DFT results

wurtzite AlN (space group P63mc), O on N's site next to Ti on Al's site, charge 0, spin 1, about Cs symmetry, nucleus: Al with 3 N at 1.85 to 1.88 Å and 1 O at 1.86 Å, 3.18 Å from the atom with the most spin, mean of 2 alike / DD-PBE0 on HSE06 geometries / quadrupole coupling constant CQ(²⁷Al) 9.63 MHz / atomic spin population (Voronoi partitioning) 0.007 electrons
sapphire (Al₂O₃), Ta at an interstitial site, charge 0, spin 1/2, about C1 symmetry, nucleus: Al with 5 O at 1.84 to 2.09 Å, 2.58 Å from the atom with the most spin / PBEsol on HSE06 geometries / quadrupole coupling constant CQ(²⁷Al) -14.1 MHz / atomic spin population (Voronoi partitioning) 0.011 electrons